DFT results

EAM (force field) run on Pt2Cu5Ni in I4/mmm, -1% biaxial strain in the (100) plane finished: E_strain = 2.135 meV per atom, avg. in-plane stress (+ = tension) = -2.966 GPa
CHGNet 0.3.0 (machine-learned potential) run on trigonal Ni2Ga2Sn in P-3m1, no. 164, -3% biaxial strain in the (0001) plane finished: E_strain = 8.676 meV per atom, avg. in-plane stress (+ = tension) = -1.675 GPa
GFN1-xTB (tight binding) run on trigonal AlB7N8 in P3m1, no. 156, -0.5% biaxial strain in the (0001) plane finished: E_strain = 0.862 meV per atom, avg. in-plane stress (+ = tension) = -4.264 GPa
r2SCAN+D3(BJ)-ATM run on tetragonal SrCu2SiS4 in I-42m, no. 121, +3.6% biaxial strain in the (001) plane finished: E_strain = 14.59 meV per atom, avg. in-plane stress (+ = tension) = 3.482 GPa
PBEsol run on zircon-type LuVO4 in I41/amd, +1.2% uniaxial strain along [001] finished: E_strain = 1.444 meV per atom, stress along the uniaxial loading direction (positive for tension) = 3.007 GPa
LDA run on monoclinic ordered Mg0.5Zn0.5O in C2/m, no. 12, -1% uniaxial strain along [010] finished: E_strain = 0.830 meV per atom, stress along the uniaxial loading direction (positive for tension) = -2.921 GPa
r²SCAN run on HgGa4P4Se in R3m, -0.75% biaxial strain in the (0001) plane finished: E_strain = 1.282 meV per atom, avg. in-plane stress (+ = tension) = -1.291 GPa
vdW-DF-cx run on FrKI2 in R-3m, +3% biaxial strain in the (0001) plane, other dimensions held finished: E_strain = 5.505 meV per atom, avg. in-plane stress (+ = tension) = 0.554 GPa
r²SCAN run on AgBC4N4 in P-43m, -3% uniaxial strain along [001] finished: E_strain = 0.249 meV per atom, stress along the uniaxial loading direction (positive for tension) = -0.135 GPa
BEEF-vdW run on tetragonal CuIn3Sb2Te2 in P-4m2, no. 115, -1% uniaxial strain along [100] finished: E_strain = 0.486 meV per atom, stress along the uniaxial loading direction (positive for tension) = -0.459 GPa
LDA run on monoclinic Sr2SnI6 in C2/m, no. 12, +3% biaxial strain in the (001) plane, other dimensions held finished: E_strain = 8.386 meV per atom, avg. in-plane stress (+ = tension) = 0.965 GPa
vdW-DF2 run on orthorhombic ordered Ge0.5Si0.5O2 in Cmmm, no. 65, -0.8% biaxial strain in the (010) plane finished: E_strain = 2.676 meV per atom, avg. in-plane stress (+ = tension) = -5.455 GPa
LDA run on ZrS2 in R-3m, +1% biaxial strain in the (0001) plane finished: E_strain = 2.288 meV per atom, avg. in-plane stress (+ = tension) = 1.663 GPa
PBEsol run on monoclinic Cu2CdSiSeTe3 in Cm, no. 8, -3% uniaxial strain along [100] finished: E_strain = 4.786 meV per atom, stress along the uniaxial loading direction (positive for tension) = -1.975 GPa
r²SCAN run on tetragonal Cs2ZrBr5I in I4mm, no. 107, +1.6% biaxial strain in the (100) plane, other dimensions held finished: E_strain = 1.469 meV per atom, avg. in-plane stress (+ = tension) = 0.359 GPa
r²SCAN run on rhombohedral Mg2Cd5STe6 in R3m, no. 160, +1.2% biaxial strain in the (0001) plane finished: E_strain = 2.148 meV per atom, avg. in-plane stress (+ = tension) = 0.850 GPa